DFT results

Ag6HgIn(011) [Amm2, no. 38] by r2SCAN => specific surface energy 0.7 J/m^2